Calculated properties

Compound  Case  Method  Remark  He Bader charge [e]  Maximum atomic displacement of the glass [Å]  Host strain energy [eV]
a-SiO2  one He atom, at the TS, bottleneck of one cell, ring = 7 Si + 7 O, d(bottleneck center–nearest atom) = 2.29 Å in the unperturbed host, guest–host d_min = 2.38 Å for He···O  r2SCAN+rVV10  a learned potential made the glass  -0.02  0.12  0.03